Task: estimate the r2SCAN on HSE06 geometries result for Zn on the Ga site neighboring Mn on the Ga site in GaN (gallium mononitride) (charge -1, spin 2, about Cs symmetry, nucleus: Ga with 4 N at 1.92 to 1.96 Å, 3.16 Å from the atom with the most spin, mean of 2 alike).
Answer: ⁶⁹Ga quadrupole coupling constant -10.4 MHz and net unpaired spin inside the atomic Voronoi polyhedron 0.008 electrons